DFT results

| compound | case | functional | remark | ε(+1/0) − E_VBM, a-InGaZnO₄ [eV] |
|---|---|---|---|---|
| interstitial N near the interface of amorphous SiO2 on amorphous InGaZnO4 | 1.8 Å into the amorphous InGaZnO4 from interface 2, bonded to 1 Ga + 2 O at charge +3, bonded to 1 In + 1 O + 1 Si + 1 Zn at charge -1 | TASK | one site in one model; the same calculation in HSE06 missed its lab check | 1.32 |